First-principles data

the Boltzmann equation for a metal (r2SCAN, scaled by Ziman's formula, with PBEsol's spin-orbit correction) run on Ta2V3Si (space group #194) finished: phonon-limited resistivity at 77 K by Ziman's formula in r2SCAN, with any correction for spin-orbit coupling = 11.52 μΩ cm
the Boltzmann equation for a metal (r2SCAN, scaled by Ziman's formula, with PBEsol's spin-orbit correction) run on Hf3SiN2 (space group #194), spin-orbit: if heavy finished: phonon-limited resistivity at 77 K by Ziman's formula in r2SCAN, with any correction for spin-orbit coupling = 5.29 μΩ cm
the Boltzmann equation for a metal (r2SCAN, scaled by Ziman's formula, with PBEsol's spin-orbit correction) run on YPd5Sn (space group P4/mmm) finished: phonon-limited resistivity at 77 K by Ziman's formula in r2SCAN, with any correction for spin-orbit coupling = 1.37 μΩ cm
the Boltzmann equation for a metal (r2SCAN, scaled by Ziman's formula, with PBEsol's spin-orbit correction) run on BiSc4Te3 (space group P-6m2), spin-orbit: if heavy finished: phonon-limited resistivity at 77 K by Ziman's formula in r2SCAN, with any correction for spin-orbit coupling = 5.89 μΩ cm
the Boltzmann equation for a metal (r2SCAN, scaled by Ziman's formula, with PBEsol's spin-orbit correction) run on WReCoB2 (space group #44), spin-orbit: if heavy finished: phonon-limited resistivity at 77 K by Ziman's formula in r2SCAN, with any correction for spin-orbit coupling = 4.49 μΩ cm
the Boltzmann equation for a metal (r2SCAN, scaled by Ziman's formula, with PBEsol's spin-orbit correction) run on Y3ThBi4 (space group #65) finished: phonon-limited resistivity at 77 K by Ziman's formula in r2SCAN, with any correction for spin-orbit coupling = 5.10 μΩ cm
the Boltzmann equation for a metal (r2SCAN, scaled by Ziman's formula, with PBEsol's spin-orbit correction) run on PtPb2 (space group #140) finished: phonon-limited resistivity at 77 K by Ziman's formula in r2SCAN, with any correction for spin-orbit coupling = 17.50 μΩ cm
the Boltzmann equation for a metal (r2SCAN, scaled by Ziman's formula, with PBEsol's spin-orbit correction) run on La2PbSi2 (space group #65) finished: phonon-limited resistivity at 77 K by Ziman's formula in r2SCAN, with any correction for spin-orbit coupling = 10.32 μΩ cm
the Boltzmann equation for a metal (r2SCAN, scaled by Ziman's formula, with PBEsol's spin-orbit correction) run on Ag2CuSbTe4 (space group I-42m) finished: phonon-limited resistivity at 77 K by Ziman's formula in r2SCAN, with any correction for spin-orbit coupling = 30.19 μΩ cm
the Boltzmann equation for a metal (r2SCAN, scaled by Ziman's formula, with PBEsol's spin-orbit correction) run on BaMg2Pb2 (space group #129), spin-orbit: if heavy finished: phonon-limited resistivity at 77 K by Ziman's formula in r2SCAN, with any correction for spin-orbit coupling = 9.05 μΩ cm
the Boltzmann equation for a metal (r2SCAN, scaled by Ziman's formula, with PBEsol's spin-orbit correction) run on NaZr3Te6 (space group #164) finished: phonon-limited resistivity at 77 K by Ziman's formula in r2SCAN, with any correction for spin-orbit coupling = 37.13 μΩ cm
the Boltzmann equation for a metal (r2SCAN, scaled by Ziman's formula, with PBEsol's spin-orbit correction) run on Pt3Se4 (space group #166) finished: phonon-limited resistivity at 77 K by Ziman's formula in r2SCAN, with any correction for spin-orbit coupling = 6.29 μΩ cm
the Boltzmann equation for a metal (r2SCAN, scaled by Ziman's formula, with PBEsol's spin-orbit correction) run on Ba3Sn5 (space group #63) finished: phonon-limited resistivity at 77 K by Ziman's formula in r2SCAN, with any correction for spin-orbit coupling = 31.75 μΩ cm
the Boltzmann equation for a metal (r2SCAN, scaled by Ziman's formula, with PBEsol's spin-orbit correction) run on NiSb2 (space group #58) finished: phonon-limited resistivity at 77 K by Ziman's formula in r2SCAN, with any correction for spin-orbit coupling = 2.63 μΩ cm
the Boltzmann equation for a metal (r2SCAN, scaled by Ziman's formula, with PBEsol's spin-orbit correction) run on post-perovskite NaIrO3 finished: phonon-limited resistivity at 77 K by Ziman's formula in r2SCAN, with any correction for spin-orbit coupling = 4.91 μΩ cm
the Boltzmann equation for a metal (r2SCAN, scaled by Ziman's formula, with PBEsol's spin-orbit correction) run on TaBe2B2 (space group #139) finished: phonon-limited resistivity at 77 K by Ziman's formula in r2SCAN, with any correction for spin-orbit coupling = 1.00 μΩ cm